Simulation summary

crystal & space group & functional & result \\
\hline
Ca2Co2B2P4O16(OH)2·4H2O & P-1 & r2SCAN+U & energy offset ΔE to the next same-spin valence band 0.02 eV; ΔE to VB top of opposite spin 0.28 eV \\
GaCu2DySr2O7 & Ima2 & r²SCAN & energy offset ΔE to the next same-spin valence band 0.00 eV \\
Na4CoAuO5 (sodium cobalt gold oxide) & Cmcm & r2SCAN+U & energy offset ΔE to the next same-spin valence band 0.00 eV \\
Rb3NaCu2F9 (rubidium sodium copper fluoride) & P-3m1 & r²SCAN & energy offset ΔE to the next same-spin valence band 0.93 eV \\
CsEu(BH4)3 & P21212 & r²SCAN & energy offset ΔE to the next same-spin valence band 0.00 eV \\
BiCrO3 (bismuth chromium oxide) & C2/c & r2SCAN+U & energy offset ΔE to the next same-spin valence band 0.00 eV \\
BiFeSc2O6 (bismuth iron scandium oxide) & R3 & r2SCAN+U & energy offset ΔE to the next same-spin valence band 0.11 eV \\
CaPdO5As & P-1 & r²SCAN & energy offset ΔE to the next same-spin valence band 0.06 eV \\
La3NiGaS7 (lanthanum nickel gallium sulfide) & P63 & r²SCAN & energy offset ΔE to the next same-spin valence band 0.00 eV \\
Sr2MnPaO6 (strontium manganese protactinium oxide) & I4/mmm & r2SCAN+U & energy offset ΔE to the next same-spin valence band 1.72 eV \\
Y2Cr2O7 (yttrium chromium oxide) & C2/m & r2SCAN+U & energy offset ΔE to the next same-spin valence band 0.01 eV \\
FePd2O6 (iron palladium oxide) & P-31m & r2SCAN+rVV10 & energy offset ΔE to the next same-spin valence band 0.57 eV \\
TiH2Cl3 & P63/mmc & r2SCAN+U+rVV10 & energy offset ΔE to the next same-spin valence band 0.00 eV \\
PdScF6 & P-1 & r²SCAN & energy offset ΔE to the next same-spin valence band 0.92 eV \\
MnPtSnO6 & P42nm & r2SCAN+U & energy offset ΔE to the next same-spin valence band 0.00 eV \\
Rb2BiPuTe4 (rubidium bismuth plutonium telluride) & P2/m & r2SCAN+rVV10 & energy offset ΔE to the next same-spin valence band 0.22 eV \\